Computed values

[AM05] TaWMo (P3m1): D(E) averaged from about 0.2 eV below to about 0.2 eV above E_F = 0.457 states/eV per atom, Fermi velocity averaged over the Fermi surface = 7.537 10⁵ m/s
[DFT-LDA] ZrTiGe (R3m): D(E) averaged from about 0.2 eV below to about 0.2 eV above E_F = 0.490 states/eV per atom, Fermi velocity averaged over the Fermi surface = 2.199 10⁵ m/s
[DFT (PBE)] B2 ZrRu (Pm-3m), at 2 GPa: D(E) averaged from about 0.2 eV below to about 0.2 eV above E_F = 0.312 states/eV per atom, Fermi velocity averaged over the Fermi surface = 6.700 10⁵ m/s, unscreened plasma energy averaged over polarisation directions = 4.764 eV, product of resistivity and electron mean free path, averaged over directions = 16.68 10⁻¹⁶ Ω m²
[DFT (PBEsol)] cubic ZrC, uniaxial strain ε = -1.5% along [110]: D(E) averaged from about 0.2 eV below to about 0.2 eV above E_F = 0.152 states/eV per atom, Fermi velocity averaged over the Fermi surface = 5.480 10⁵ m/s, unscreened plasma energy averaged over polarisation directions = 3.183 eV, product of resistivity and electron mean free path, averaged over directions = 31.13 10⁻¹⁶ Ω m², ΔE vs. the undeformed cell = 3.674 meV/atom, uniaxial stress (+ tensile, − compressive) = -6.173 GPa
[DFT (PBEsol)] antifluorite Mg2Pb: D(E) averaged from about 0.2 eV below to about 0.2 eV above E_F = 0.098 states/eV per atom, Hill shear modulus = 22.76 GPa, E_VRH = 57.18 GPa, elastic tensor component C11 = 65.39 GPa, elastic tensor component C12 = 25.92 GPa, elastic tensor component C44 = 25.04 GPa [lab value: shear modulus = 28.3 GPa, Young's modulus = 68.2 GPa, C11 = 71.7 GPa, C12 = 22.1 GPa, C44 = 30.9 GPa]
[DFT (PBEsol)] Sr3Al2Si2 (strontium aluminum silicide) (Immm): D(E) averaged from about 0.2 eV below to about 0.2 eV above E_F = 0.309 states/eV per atom
[DFT (PBEsol)] CaAuBi intermetallic (F-43m): D(E) averaged from about 0.2 eV below to about 0.2 eV above E_F = 0.125 states/eV per atom, Hill shear modulus = 28.51 GPa, E_VRH = 73.73 GPa, elastic tensor component C11 = 92.68 GPa, elastic tensor component C12 = 42.74 GPa, elastic tensor component C44 = 31.15 GPa
[rSCAN] TiNbN2 (titanium niobium nitride) (P-6m2): D(E) averaged from about 0.2 eV below to about 0.2 eV above E_F = 0.610 states/eV per atom, Fermi velocity averaged over the Fermi surface = 2.379 10⁵ m/s
[vdW-DF-C09] AlNbCO (P3m1), on the lattice of AlNbCN: D(E) averaged from about 0.2 eV below to about 0.2 eV above E_F = 0.184 states/eV per atom, Fermi velocity averaged over the Fermi surface = 4.070 10⁵ m/s
[DFT (r2SCAN)] NiH (Fm-3m): D(E) averaged from about 0.2 eV below to about 0.2 eV above E_F = 0.379 states/eV per atom, Fermi velocity averaged over the Fermi surface = 4.460 10⁵ m/s
[DFT (PBEsol)] TaMo5Pt2 intermetallic (P-4m2): D(E) averaged from about 0.2 eV below to about 0.2 eV above E_F = 1.082 states/eV per atom, Hill shear modulus = 98.92 GPa, E_VRH = 265.2 GPa, elastic tensor component C11 = 521.1 GPa, elastic tensor component C12 = 167.7 GPa, elastic tensor component C13 = 159.1 GPa
[DFT (PBEsol)] MoZrTiN3 (I4mm), on the lattice of HfZrTiN3: D(E) averaged from about 0.2 eV below to about 0.2 eV above E_F = 0.500 states/eV per atom
[PBE+D3] beta-brass (CuZn) (Pm-3m), at 12 GPa (remark: doubtful): D(E) averaged from about 0.2 eV below to about 0.2 eV above E_F = 0.232 states/eV per atom
[DFT (PBEsol)] LaAlGe (lanthanum aluminum germanide) (I4_1md), under biaxial strain of +3.6% in the (001) plane: D(E) averaged from about 0.2 eV below to about 0.2 eV above E_F = 0.280 states/eV per atom, unscreened plasma energy averaged over polarisation directions = 1.901 eV, product of resistivity and electron mean free path, averaged over directions = 64.15 10⁻¹⁶ Ω m², resistivity–mean free path product in the basal plane = 54.86 10⁻¹⁶ Ω m², (ρλ)_c = 96.96 10⁻¹⁶ Ω m², ΔE vs. the undeformed cell = 22.47 meV/atom
[DFT-LDA] alpha-MoB2, under 15 GPa: D(E) averaged from about 0.2 eV below to about 0.2 eV above E_F = 0.459 states/eV per atom, Fermi velocity averaged over the Fermi surface = 6.856 10⁵ m/s
[DFT (r2SCAN)] kotulskite (PdTe), -3.6% [0001] uniaxial strain, lateral dimensions fixed: D(E) averaged from about 0.2 eV below to about 0.2 eV above E_F = 0.470 states/eV per atom, Fermi velocity averaged over the Fermi surface = 6.273 10⁵ m/s, unscreened plasma energy averaged over polarisation directions = 6.083 eV, free-carrier plasma energy in the ab plane = 5.543 eV, free-carrier plasma energy in the c direction = 7.040 eV, product of resistivity and electron mean free path, averaged over directions = 9.245 10⁻¹⁶ Ω m²